Simulation summary

When polar orthorhombic Hf₀.₅Zr₀.₅O₂ (space group 29) with cation-site Sc at 6.25% and compensating O vacancies on 1.56% of the O sublattice (biaxially strained (0%) (111) film, single Hf₁₅Zr₁₅Sc₂O₆₃ SQS, coherent polarization reversal by exchange of the polar and nonpolar spacer layers) is calculated with r2SCAN+rVV10, the average displacement of the anions with respect to the cations is 0.543 Å and the path-averaged dynamical charge of the anion is -1.96 e.

When wurtzite Al0.83Sc0.17N with In on 12.5% of the cation sites (stress-free, one quasi-random Al34Sc8In6N48 cell, uniform polarization reversal through the layered hexagonal structure) is calculated with r2SCAN+rVV10, the average displacement of the anions with respect to the cations is 1.171 Å and the path-averaged dynamical charge of the anion is -2.98 e.

When wurtzite GaN containing 8.33 at.% lanthanum relative to total cations ((0001) film, -2% biaxial strain, Ga₄₄La₄N₄₈ SQS cell, homogeneous polarization switching via the h-BN-like structure) is calculated with r2SCAN+rVV10, the average displacement of the anions with respect to the cations is 1.352 Å and the path-averaged dynamical charge of the anion is -2.91 e.